First-principles data

Compound; Space group; Functional; Remark; Result
GeTa2O6; Cc, #9; r2SCAN; signs depend on the cell's orientation; "piezoelectric modulus e31 0.45 C m⁻²; piezoelectric modulus e32 0.43 C m⁻²; piezoelectric modulus e33 0.88 C m⁻²; piezoelectric modulus e35 0.44 C m⁻²"
spinel ZnCo2S4; -; r2SCAN; -; "hull distance 5 meV/atom; cohesive energy per atom 3.89 eV per atom; mass density 4.70 g/cm³"